Crystal; Symmetry; Functional; Result
HfV2Ga4; I4/mmm; PBEsol+DMFT at 600 K with a fixed double counting; magnetic-ion character at the poorer band edge in DMFT, set to 0 if gapless or if a wide band determines the gap 0.00 %
Be2Si2As3P; C2; HSE06, with r2SCAN's spin-orbit correction; computed energy gap of the cell's light-absorbing material 1.53 eV
cubic lanthanum gallium oxide; -; HSE; E_form -2.75 eV/atom
ZnMo2O4; Ima2; r²SCAN; "mass per unit volume 6.96 g/cm3; E_hull (compound itself excluded from the hull) 67 meV per atom; cohesive energy E_c 5.23 eV/atom; DOS at the Fermi level 0.08 per eV per atom"